* diamond-cubic Ge (Fd3̄m), substitutional W impurity (WGe), at the measured lattice, charge -1, spin 1/2, about D2d symmetry, nucleus: Ge with 4 Ge at 2.45 Å, 8.01 Å from the atom with the most spin, mean of 4 alike: PBEsol on HSE06 geometries net spin on the atom (in its Voronoi cell) 0.003 electrons
* CuZn (Pm-3m), cleavage on the (110) plane, cut between atomic planes 2.06 Å apart, with Cu and Zn outermost on both sides: r2SCAN rigid separation energy (at a rigid opening of 1.05 Å) 1.638 J/m², rigid separation energy (at a rigid opening of 1.4 Å) 2.070 J/m², rigid separation energy (at a rigid opening of 1.9 Å) 2.418 J/m², rigid separation energy (at a rigid opening of 2.6 Å) 2.610 J/m², rigid separation energy (at a rigid opening of 3.6 Å) 2.698 J/m², rigid separation energy (rigidly separated, far apart) 2.717 J/m²
* dangling orbital on arsenic coordinated by two Ga and one Al in the vicinity of the interface that Al₂O₃ forms with the As-terminated (001) surface of GaAs, 1.0 Å into the GaAs from interface 2, the lower As-terminated (001) face of GaAs against Al2O3, total charge 0, reaction: As-H + H′2 → As-H′ + HH′: HISS + transition-state theory with a kT/h prefactor (remark: one path at one site in one model; more than one step, with one saddle converged; not checked against measurements) log10 of the zero-point-corrected forward rate per second (at 125 °C) -6.7, log10 of the zero-point-corrected forward rate per second (at 400 °C) 1.6, log10 of the zero-point-corrected reverse rate per second (at 125 °C) -8.9, log10 of the zero-point-corrected reverse rate per second (at 400 °C) 0.2
* SiH2Cl adsorbed on Si-terminated TaSi2(10-12) precovered with 17.7 Ta per nm², 1.53 nm² cell: rev-vdW-DF2 (remark: an adsorbed state may be short-lived; the layer has a lower arrangement that the search missed) net Bader charge on the adsorbate -1.11 e, work function change on adsorption 0.35 eV, highest harmonic wavenumber of the adsorbate 1275 cm-1
* pristine Ir(111) slab, band of the in-plane vibration of H bonded to three Ir (the lower in wavenumber of 2 such; one mode per cell) at the reacting site before the step F* + H* → HF (earlier: HF dissociates at a bond to H), in-plane cell area of 1.0 nm²: PBEsol (remark: not checked against measurements) infrared intensity (per cell, field normal to the surface) 0.0 km/mol
* pristine (0001) facet of Ru, ordered monolayer of the phosphonic acid C6H6F9O3P (R-PO(OH)2 → RPO3H* + ½ H2, R = 1H,1H,2H,2H-perfluorohexyl): rev-vdW-DF2 (remark: not checked against measurements; a small difference, which magnifies errors) reaction energy per added molecule (on going from 2.27 to 2.65 per nm², negative if favourable) -3.3 eV, reaction energy per added molecule (on going from 2.65 to 3.17 per nm², negative if favourable) -3.6 eV
* α-cristobalite SiO₂(101) with 4.9 Q³ silanols/nm², Hf atom (in a molecule with no bond to the surface; bonded to 2 Cl and 10 C) of intact adsorbed HfCp2Cl2, at a coverage of 0.61/nm²: r2SCAN ΔSCF on r2SCAN+rVV10 geometries (remark: not checked against measurements; less sure for a transition metal in a compound) core-level Hf 4f7/2 binding-energy shift (relative to Hf bonded to 2 Cl and 10 C in gaseous HfCp2Cl2) 0.07 eV, initial-state part of the Hf 4f7/2 shift (relative to Hf bonded to 2 Cl and 10 C in gaseous HfCp2Cl2) 0.64 eV, final-state (screening) part of the Hf 4f7/2 shift (relative to Hf bonded to 2 Cl and 10 C in gaseous HfCp2Cl2) -0.57 eV
* amorphous mixed oxide of indium, gallium and zinc in the atomic proportions 1:2:1, O atom (bonded to 2 In, 1 Ga and 1 Zn; to 1 In, 1 Ga and 1 Zn without the defect; 2.86 Å from the defect) at interstitial H (charge -1; as a hydroxyl; nearest metals Zn at 2.3 Å, Zn at 2.4 Å, Zn at 2.6 Å, Ga at 2.8 Å and Ga at 3.5 Å): HSE06 on r2SCAN geometries (remark: such values missed their lab check; a learned potential made the glass; metals trap two of the electrons, and in HSE06 such forms are almost never as stable as charge +1; includes a lasting rearrangement of the glass) quadrupole coupling C_Q of ¹⁷O 3.50 MHz